Computed values

OsWGe (space group F-43m, no. 216) | DFT (r2SCAN) | compression modulus 244 GPa
KLi2CuS2 (space group I4mm) | r2SCAN+rVV10 | volume per atom 21 Å^3/atom
ReSrO3 (space group Imma, no. 74) | DFT (r2SCAN) | magnetic moment per atom 0.0 μB per atom
Mo5Cs3S10Cl3 (space group P21, no. 4) | DFT (r2SCAN) | volume per atom 28 Å^3/atom
Ti3Te (space group Fm-3m, no. 225) | DFT (r2SCAN) | volume per atom 18 Å^3/atom
Ag3CsS2 (space group P63/mmc, no. 194) | HSEsol | heat of formation -0.5 eV per atom
AgLiTe2F10 (space group P-1, no. 2) | r2SCAN+D4 | ρ_calc 4.70 g/cm3
FeTlSe2 (space group C2/m, no. 12), transition: Néel | r2SCAN linear response, mean field | molecular-field Néel point from a linear-response calculation 1921 K